Relaxed structures from a DFT study of interstitial Mg at the threading screw (c-type) dislocation in AlN (P63mc)

They can include metastable forms and reference structures, such as a clean host or a free molecule. Learned potentials proposed many of the starting structures, and made any amorphous part.

The defect in the dipole's cell (Al336MgN336), relaxed in r2SCAN:
673
Lattice="17.0646 -18.8737 2.4891 20.2065 18.8737 -2.4891 0 0 9.9566" pbc="T T T"
N 26.651 11.674 -1.409
N 15.87 14.335 -1.363
N 17.385 11.677 -1.338
N 20.465 11.699 -1.207
N 23.559 11.698 -1.231
N 18.924 14.414 -1.119
N 22.023 14.406 -1.059
Al 14.229 9.903 -1.017
Al 26.673 9.874 -0.86
Al 15.79 7.233 -0.811
Al 17.349 9.893 -0.762
Al 15.807 12.556 -0.836
N 20.474 17.114 -0.824
Al 25.092 7.207 -0.717
Al 23.555 9.897 -0.678
Al 25.127 12.576 -0.671
Al 18.884 7.201 -0.629
Al 21.986 7.206 -0.595
Al 20.447 9.899 -0.646
Al 18.903 12.596 -0.633
Al 22.013 12.59 -0.576
Al 17.323 4.513 -0.533
Al 23.517 4.52 -0.466
Al 17.348 15.29 -0.545
Al 20.417 4.511 -0.43
Al 20.467 15.284 -0.408
Al 18.861 1.816 -0.197
Al 21.937 1.819 -0.168
Al 24.995 1.828 -0.228
N 4.934 4.517 -0.114
Al 17.291 -0.879 0.121
Al 20.397 -0.879 0.121
Al 1.843 0.885 0.069
Al 4.924 0.884 0.081
Al 32.916 0.867 0.128
Al 36.029 0.875 0.098
N 7.99 4.627 0.097
Al 14.103 -0.923 0.214
Al 23.48 -0.876 0.179
N 9.341 2.087 0.181
N 32.842 4.483 0.166
Al 7.955 0.927 0.251
Al 26.512 -0.905 0.384
N 9.599 7.22 0.41
Al 15.76 -3.583 0.51
Al 6.469 3.601 0.477
N 11.07 -4.516 0.607
Al 25.057 -3.587 0.576
N 11.159 4.519 0.596
N 11.15 9.9 0.556
N 29.755 -4.484 0.682
Al 11.062 1.5 0.683
N 29.701 4.418 0.693
Al 12.663 -3.538 0.835
Al 29.657 -1.493 0.766
Al 31.353 3.464 0.835
Al 7.984 6.359 0.813
N 12.706 7.216 0.77
Al 26.601 -6.328 0.918
Al 9.453 3.783 0.888
N 28.189 7.165 0.901
N 14.257 9.905 0.883
Al 28.061 -3.735 0.999
N 12.865 1.971 1.048
N 26.639 9.865 1.04
N 7.988 -4.495 1.059
N 31.471 -1.924 1.054
N 14.27 4.562 1.112
N 15.808 7.218 1.089
N 17.363 9.899 1.136
N 15.826 12.587 1.056
Al 11.134 -6.299 1.185
N 9.574 -1.743 1.226
N 26.564 4.521 1.188
Al 11.117 6.317 1.177
N 25.059 7.202 1.179
N 23.538 9.902 1.222
N 25.103 12.591 1.231
Al 9.575 -9.006 1.326
Al 29.736 -6.287 1.281
N 4.916 -4.48 1.346
Al 29.787 6.237 1.276
N 18.887 7.188 1.271
N 21.974 7.196 1.306
Al 12.672 9.01 1.326
N 20.446 9.902 1.254
N 18.915 12.614 1.266
N 22.007 12.605 1.324
N 17.369 15.33 1.346
N 17.324 4.48 1.366
N 23.496 4.496 1.435
Al 9.573 -3.624 1.514
N 6.448 -1.779 1.526
N 20.41 4.484 1.47
Al 28.227 8.964 1.479
Al 14.231 11.699 1.467
N 20.472 15.308 1.489
Al 8.024 -6.309 1.557
Al 31.349 -3.671 1.595
N 34.417 -1.727 1.579
N 15.744 1.751 1.603
N 27.867 1.847 1.594
Al 12.694 3.689 1.571
Al 14.228 6.353 1.589
Al 15.785 9.015 1.627
N 3.373 -1.77 1.657
N 18.841 1.775 1.703
N 21.916 1.783 1.733
N 24.932 1.799 1.67
Al 28.129 3.694 1.722
Al 26.633 6.326 1.679
Al 25.097 8.995 1.738
Al 26.661 11.644 1.673
Al 17.35 11.691 1.74
Al 15.775 14.392 1.697
Al 17.32 6.304 1.831
Al 18.889 8.995 1.81
Al 23.559 11.689 1.848
Al 6.482 -3.613 1.916
Al 15.753 3.611 1.935
Al 20.425 6.303 1.94
Al 23.528 6.313 1.899
Al 21.993 9.001 1.85
Al 20.45 11.696 1.87
N 17.284 -0.929 2.016
N 20.399 -0.919 2.023
N 1.829 0.928 1.967
N 4.925 0.931 1.986
N 35.982 0.938 1.989
Al 25.05 3.632 2.036
Al 18.895 14.396 1.954
Al 22.015 14.382 2.019
Al 3.373 -3.6 2.069
N 14.08 -0.979 2.135
N 23.496 -0.918 2.086
N 7.96 0.939 2.114
N 32.75 1.033 2.056
Al 18.855 3.608 2.106
Al 21.954 3.613 2.138
Al 7.9 -0.889 2.223
Al 32.811 -0.896 2.235
Al 10.684 -0.724 2.207
Al 29.145 0.733 2.244
Al 14.113 0.948 2.208
N 18.895 -14.365 2.314
N 18.862 -3.609 2.285
N 21.975 -3.606 2.317
Al 4.914 -0.91 2.329
N 26.539 -0.907 2.252
Al 35.976 -0.902 2.345
Al 20.474 17.073 2.253
N 15.775 -14.365 2.388
N 15.745 -3.621 2.405
Al 1.821 -0.906 2.357
Al 17.285 0.912 2.364
Al 20.38 0.914 2.414
Al 23.439 0.922 2.438
Al 26.377 0.92 2.409
N 10.979 0.993 2.442
N 6.487 3.626 2.383
N 17.329 -11.682 2.503
N 20.44 -11.669 2.482
N 18.879 -8.984 2.525
N 17.317 -6.3 2.504
N 20.428 -6.289 2.46
N 25.086 -3.605 2.483
N 29.535 -0.962 2.493
N 23.532 -11.633 2.609
N 15.769 -9.005 2.632
N 21.985 -8.967 2.565
N 23.542 -6.289 2.566
N 14.208 -11.686 2.678
N 14.207 -6.348 2.698
N 12.637 -3.69 2.74
Al 15.727 -1.77 2.746
Al 18.848 -1.781 2.696
Al 21.95 -1.779 2.732
Al 3.379 1.787 2.66
Al 34.422 1.785 2.72
N 9.558 3.701 2.746
N 8.03 6.335 2.713
Al 17.346 -15.289 2.846
Al 20.443 -15.29 2.842
N 25.102 -8.978 2.751
N 26.646 -6.3 2.819
Al 6.453 1.789 2.77
N 31.303 3.662 2.754
N 12.642 -9.009 2.885
Al 20.419 -4.475 2.943
N 28.169 -3.641 2.88
Al 25.035 -1.777 2.88
Al 14.25 -15.299 2.988
Al 18.891 -12.591 3.023
N 11.074 -11.708 2.988
Al 17.32 -4.48 2.985
Al 23.52 -4.475 3.042
Al 9.499 1.855 3.042
Al 4.923 4.493 2.961
Al 15.79 -12.595 3.117
Al 21.982 -12.579 3.079
Al 17.341 -9.897 3.143
Al 20.433 -9.88 3.113
Al 18.881 -7.182 3.084
Al 21.975 -7.169 3.119
N 11.087 -6.317 3.085
N 11.158 6.288 3.077
Al 23.519 -9.859 3.235
N 9.537 -9.008 3.224
Al 15.791 -7.21 3.201
N 29.765 -6.292 3.177
Al 14.239 -4.548 3.187
Al 28.114 -1.806 3.195
Al 7.984 4.531 3.229
Al 32.912 4.526 3.203
N 29.74 6.287 3.179
N 12.707 8.984 3.227
Al 14.235 -9.9 3.32
Al 25.07 -7.182 3.303
Al 26.597 -4.501 3.336
Al 12.726 -1.968 3.33
Al 31.389 1.937 3.335
Al 12.68 -12.604 3.355
N 9.434 -3.733 3.384
N 31.329 -3.639 3.441
N 28.195 8.976 3.379
N 14.27 11.681 3.368
Al 26.632 -9.866 3.488
Al 12.68 -7.217 3.481
N 7.965 -6.34 3.458
N 12.662 3.525 3.468
N 14.243 6.279 3.483
Al 9.567 7.206 3.482
N 15.808 8.983 3.526
Al 11.125 -9.92 3.622
Al 28.182 -7.181 3.603
N 28.062 3.783 3.57
N 26.591 6.347 3.578
N 25.077 9.002 3.637
Al 11.124 9.902 3.637
N 17.385 11.672 3.637
N 26.644 11.662 3.574
N 15.879 14.356 3.596
Al 11.105 -4.528 3.672
Al 11.073 4.508 3.695
N 17.339 6.273 3.73
N 18.907 8.977 3.709
N 23.557 11.701 3.748
Al 9.572 -7.225 3.843
Al 29.747 -4.503 3.759
N 6.444 -3.58 3.826
N 10.971 -1.375 3.807
N 29.618 1.399 3.824
N 15.773 3.565 3.826
Al 29.758 4.513 3.77
N 20.433 6.279 3.839
N 23.52 6.29 3.8
N 21.995 8.99 3.751
N 20.468 11.692 3.771
N 25.052 3.596 3.941
Al 12.66 7.203 3.86
N 18.942 14.393 3.856
N 22.032 14.403 3.919
N 3.359 -3.573 3.968
N 18.867 3.577 4.004
N 21.961 3.581 4.036
Al 28.218 7.191 3.97
Al 14.227 9.894 3.962
N 7.923 -0.869 4.07
N 32.904 -0.739 4.119
N 14.104 0.864 4.122
Al 26.666 9.871 4.122
Al 15.81 12.564 4.118
Al 7.978 -4.603 4.175
Al 9.298 -2.064 4.206
Mg 30.998 -1.706 4.203
N 4.906 -0.875 4.228
N 36.004 -0.864 4.234
Al 14.185 4.493 4.166
Al 15.768 7.199 4.167
Al 17.342 9.884 4.213
N 20.514 17.102 4.153
N 1.828 -0.874 4.255
N 17.288 0.877 4.256
N 20.4 0.884 4.312
N 23.489 0.889 4.336
N 26.518 0.889 4.253
Al 12.425 1.763 4.276
Al 27.931 2.064 4.316
Al 26.583 4.617 4.308
Al 18.874 7.194 4.348
Al 25.076 7.231 4.266
Al 20.444 9.894 4.332
Al 23.549 9.903 4.302
Al 18.908 12.583 4.344
Al 25.127 12.58 4.307
Al 4.915 -4.506 4.424
Al 17.296 4.5 4.443
Al 21.979 7.204 4.385
Al 22.014 12.589 4.403
Al 17.379 15.267 4.422
Al 20.41 4.506 4.547
Al 23.513 4.517 4.511
N 15.797 -1.826 4.641
N 18.884 -1.808 4.595
N 22.003 -1.802 4.633
Al 34.385 -1.771 4.626
N 3.419 1.818 4.558
Al 15.685 1.805 4.621
N 34.534 1.874 4.601
Al 20.479 15.276 4.567
N 17.337 -15.251 4.745
N 20.447 -15.256 4.742
Al 3.371 -1.808 4.742
Al 6.452 -1.811 4.663
N 6.548 1.814 4.671
N 20.442 -4.49 4.843
N 25.164 -1.79 4.786
Al 18.835 1.813 4.774
Al 21.942 1.82 4.818
Al 25.029 1.834 4.794
N 14.221 -15.236 4.878
N 18.893 -12.57 4.923
N 17.33 -4.506 4.884
N 23.57 -4.483 4.946
N 9.73 1.86 4.901
N 4.961 4.508 4.864
N 15.778 -12.567 5.015
N 21.999 -12.562 4.98
N 17.339 -9.891 5.042
N 20.445 -9.874 5.014
N 18.888 -7.188 4.984
N 22 -7.174 5.021
Al 1.862 0.888 5.043
Al 36.054 0.897 5.048
Al 17.344 -17.083 5.147
N 23.55 -9.861 5.134
N 15.792 -7.229 5.098
N 14.267 -4.623 5.082
N 28.423 -1.756 5.138
Al 17.335 -0.881 5.088
Al 20.431 -0.879 5.1
Al 4.965 0.882 5.069
N 8.072 4.523 5.12
N 32.945 4.642 5.098
N 12.66 -12.542 5.243
N 14.218 -9.881 5.218
N 25.115 -7.181 5.201
N 26.694 -4.485 5.228
N 12.913 -2.085 5.164
Al 14.297 -0.926 5.24
Al 23.551 -0.871 5.164
Al 8.155 0.922 5.178
Al 33.061 0.913 5.167
N 31.643 2.106 5.174
Al 26.746 -0.861 5.332
Al 18.895 -14.389 5.392
N 26.668 -9.875 5.386
N 12.653 -7.218 5.383
Al 18.884 -3.575 5.364
Al 21.99 -3.571 5.396
N 9.614 7.207 5.379
Al 15.796 -14.39 5.472
N 11.095 -9.902 5.523
N 28.232 -7.188 5.503
Al 20.436 -6.27 5.539
Al 15.787 -3.597 5.471
Al 6.495 3.584 5.472
N 11.155 9.894 5.535
Al 17.347 -11.692 5.582
Al 20.439 -11.68 5.56
Al 18.89 -8.981 5.602
Al 21.983 -8.965 5.646
Al 17.341 -6.286 5.578
Al 23.54 -6.265 5.647
N 11.093 -4.518 5.571
Al 25.104 -3.562 5.576
Al 29.918 1.507 5.645
N 11.181 4.512 5.588
Al 14.245 -11.68 5.747
Al 23.522 -11.659 5.697
Al 15.802 -9.006 5.711
N 9.543 -7.215 5.743
N 29.825 -4.495 5.666
Al 11.187 -1.505 5.66
N 29.739 4.501 5.662
Al 25.085 -8.971 5.83
Al 14.269 -6.357 5.791
Al 9.59 3.533 5.809
Al 8.026 6.302 5.783
N 12.703 7.202 5.756
Al 26.646 -6.275 5.893
Al 12.799 -3.782 5.869
Al 28.237 -3.538 5.912
Al 31.471 3.821 5.862
N 28.187 7.192 5.874
N 14.259 9.889 5.861
Al 12.683 -9.007 5.963
N 9.383 -1.972 6.018
N 14.258 4.492 6.048
N 26.647 9.891 6.022
N 15.85 12.541 6.018
Al 11.131 -11.694 6.072
Al 11.133 -6.316 6.15
N 7.977 -4.561 6.079
N 15.802 7.194 6.062
N 17.368 9.877 6.111
N 12.674 1.737 6.218
N 28.117 1.905 6.159
N 26.595 4.539 6.205
Al 11.115 6.294 6.167
N 18.892 7.182 6.248
N 25.07 7.209 6.165
N 20.452 9.896 6.233
N 23.543 9.906 6.202
N 18.924 12.599 6.246
N 25.114 12.603 6.207
Al 9.578 -9.006 6.301
Al 29.748 -6.278 6.264
N 4.919 -4.474 6.324
N 31.5 -1.819 6.307
N 17.328 4.482 6.345
Al 29.778 6.285 6.266
N 21.982 7.191 6.285
Al 12.674 8.998 6.306
N 22.015 12.605 6.303
N 17.396 15.299 6.333
N 20.424 4.48 6.447
N 23.518 4.483 6.41
Al 14.242 11.68 6.44
Al 9.553 -3.69 6.542
Al 31.377 -3.644 6.54
N 34.516 -1.783 6.526
N 15.799 1.779 6.524
Al 12.674 3.62 6.501
Al 14.223 6.307 6.541
Al 28.23 8.985 6.459
N 20.487 15.303 6.467
Al 8.019 -6.35 6.56
N 3.399 -1.768 6.642
N 6.501 -1.75 6.559
Al 15.785 8.996 6.601
N 18.872 1.777 6.674
N 21.973 1.78 6.715
N 25.097 1.771 6.685
Al 28.167 3.644 6.66
Al 26.649 6.339 6.675
Al 25.106 9.006 6.719
Al 17.367 11.661 6.719
Al 26.683 11.68 6.651
Al 15.858 14.289 6.705
Al 17.324 6.302 6.809
Al 18.896 8.986 6.788
Al 22 8.998 6.829
Al 20.461 11.689 6.849
Al 23.571 11.694 6.826
Al 6.49 -3.608 6.896
Al 30.073 -0.965 6.88
N 1.881 0.927 6.943
N 36.1 0.933 6.95
Al 15.762 3.614 6.912
Al 20.432 6.3 6.917
Al 23.539 6.307 6.875
Al 18.923 14.379 6.937
N 17.388 -17.044 7.04
N 17.334 -0.927 6.994
N 20.437 -0.917 6.999
N 4.98 0.932 6.964
N 33.176 0.915 7.016
Al 25.082 3.624 7.019
Al 22.032 14.382 6.997
Al 3.381 -3.599 7.05
N 14.292 -0.942 7.105
N 23.559 -0.918 7.057
N 8.178 0.979 7.098
Al 18.866 3.609 7.08
Al 21.972 3.611 7.119
Al 8.13 -0.947 7.17
N 26.761 -0.935 7.245
Al 33.004 -0.912 7.164
Al 11.569 0.71 7.194
N 30.314 0.784 7.23
Al 14.349 0.886 7.216
Al 20.499 17.069 7.232
N 18.911 -14.364 7.292
N 18.882 -3.607 7.264
N 21.996 -3.603 7.294
Al 1.851 -0.907 7.334
Al 4.957 -0.908 7.312
Al 36.032 -0.908 7.302
Al 17.331 0.914 7.337
Al 26.718 0.98 7.343
N 15.804 -14.347 7.371
N 20.439 -6.289 7.438
N 15.771 -3.622 7.377
N 11.268 -1.008 7.426
Al 20.418 0.916 7.388
Al 23.526 0.922 7.405
N 6.511 3.623 7.367
N 17.344 -11.673 7.481
N 20.453 -11.673 7.461
N 18.889 -8.983 7.503
N 21.997 -8.974 7.545
N 17.329 -6.299 7.479
N 23.553 -6.286 7.545
N 25.117 -3.596 7.47
N 23.558 -11.664 7.593
N 14.239 -11.636 7.648
N 15.783 -8.989 7.611
Al 3.419 1.787 7.635
N 25.109 -8.985 7.726
N 14.224 -6.331 7.691
N 12.695 -3.704 7.728
Al 18.881 -1.778 7.677
Al 21.985 -1.774 7.706
Al 6.531 1.772 7.705
Al 34.608 1.789 7.73
Al 31.729 1.871 7.718
N 9.617 3.686 7.714
N 31.37 3.701 7.715
N 8.043 6.345 7.674
Al 17.363 -15.285 7.825
Al 20.461 -15.29 7.819
N 26.661 -6.314 7.784
N 28.238 -3.651 7.812
Al 15.802 -1.786 7.768
Al 25.105 -1.75 7.825
N 12.648 -8.991 7.864
Al 20.434 -4.474 7.92
Al 4.938 4.486 7.943
Al 14.268 -15.265 7.952
Al 18.901 -12.589 8.001
N 11.089 -11.676 7.98
Al 17.337 -4.483 7.96
Al 23.537 -4.468 8.023
Al 12.754 -1.859 8.031
Al 15.803 -12.577 8.089
Al 21.995 -12.588 8.06
Al 17.349 -9.89 8.122
Al 20.441 -9.883 8.092
Al 18.889 -7.181 8.062
Al 21.984 -7.172 8.097
N 11.092 -6.289 8.051
N 11.162 6.312 8.067
Al 23.532 -9.877 8.21
N 9.54 -8.983 8.203
Al 15.804 -7.2 8.187
N 29.78 -6.3 8.165
Al 14.27 -4.529 8.214
Al 8.014 4.546 8.159
Al 32.941 4.522 8.233
N 29.728 6.234 8.17
N 12.71 8.998 8.205
Al 12.729 -12.517 8.346
Al 14.25 -9.87 8.301
Al 25.079 -7.188 8.274
Al 26.628 -4.516 8.265
Al 9.529 1.966 8.305
N 14.267 11.69 8.342
N 31.431 -3.735 8.437
N 9.586 -3.529 8.439
Al 28.091 -1.926 8.389
N 12.816 3.728 8.37
N 14.283 6.336 8.442
N 28.196 8.961 8.359
Al 26.636 -9.879 8.463
Al 12.685 -7.201 8.455
N 8.005 -6.279 8.455
Al 9.568 7.21 8.465
N 15.817 9.004 8.501
Al 11.127 -9.893 8.605
Al 28.188 -7.188 8.582
N 28.107 3.514 8.574
N 26.62 6.291 8.568
N 25.089 8.99 8.615
Al 11.121 9.897 8.615
Al 11.176 -4.508 8.671
Al 29.768 -4.515 8.738
N 29.898 -1.266 8.743
Al 29.777 4.429 8.75
Al 11.145 4.526 8.655
N 17.35 6.285 8.711
N 18.911 8.981 8.688
N 21.998 8.991 8.729
Al 9.588 -7.2 8.834
N 6.475 -3.564 8.787
N 11.281 1.364 8.79
N 15.802 3.579 8.822
N 20.44 6.282 8.817
N 23.526 6.287 8.773
Al 12.677 7.22 8.827
N 3.378 -3.572 8.949
N 25.04 3.584 8.912
N 32.992 -0.865 9.039
N 18.882 3.579 8.979
N 21.964 3.584 9.016
Al 28.225 7.172 8.96
Al 8.059 -4.492 9.134
N 8.142 -0.864 9.084
Al 30.015 0.646 9.053
N 14.328 0.864 9.063
Al 31.585 -2.033 9.176
Al 9.813 -1.765 9.238
N 1.85 -0.876 9.234
N 4.962 -0.874 9.205
N 36.031 -0.872 9.206
N 17.339 0.878 9.235
Al 12.951 2.06 9.192
Al 14.267 4.603 9.166
N 20.404 0.881 9.284
N 23.465 0.876 9.294
N 26.503 0.854 9.263
Al 26.625 4.523 9.256
Al 4.945 -4.493 9.4
N 3.388 1.818 9.533
Al 6.559 -1.803 9.579
N 18.846 -1.808 9.577
N 21.952 -1.809 9.604
Al 34.472 -1.805 9.634
N 6.463 1.83 9.6
N 31.391 1.775 9.635
N 34.474 1.815 9.63
N 17.359 -15.25 9.728
N 20.464 -15.255 9.719
Al 3.406 -1.806 9.713
N 15.714 -1.812 9.669
N 25.031 -1.821 9.719
Al 15.791 1.812 9.664
Al 27.983 1.837 9.678
N 20.419 -4.493 9.82
N 14.249 -15.243 9.862
N 18.895 -12.566 9.901
N 17.301 -4.499 9.862
N 23.53 -4.5 9.921
N 12.534 -1.864 9.89
N 15.782 -12.558 9.99
N 22.002 -12.568 9.96
N 17.331 -9.88 10.022
N 20.439 -9.875 9.992
N 18.875 -7.185 9.963
N 21.985 -7.181 9.996
Al 17.408 -17.084 10.128
N 23.542 -9.87 10.108
N 15.765 -7.199 10.084
N 14.185 -4.523 10.105
N 12.677 -12.546 10.247
N 14.214 -9.875 10.2
N 25.086 -7.213 10.173
N 26.6 -4.588 10.163
N 27.94 -2.037 10.207
Al 18.863 -3.576 10.342
Al 15.814 -14.377 10.443
Al 18.91 -14.384 10.371
N 26.664 -9.876 10.365
N 12.636 -7.21 10.354
Al 21.963 -3.575 10.373
Al 20.441 -11.681 10.539
N 11.089 -9.91 10.504
N 28.215 -7.195 10.484
Al 20.425 -6.272 10.516
Al 17.348 -11.685 10.56
Al 18.886 -8.978 10.581
Al 21.978 -8.969 10.621
Al 17.327 -6.278 10.562
Al 23.523 -6.278 10.62
Al 14.254 -11.673 10.738
Al 23.526 -11.664 10.667
Al 15.791 -8.987 10.692
N 9.545 -7.21 10.731
Al 25.073 -8.988 10.807
Al 14.226 -6.304 10.763
Al 12.676 -9.001 10.942
Al 11.123 -11.711 11.049
N 17.359 -17.055 12.029
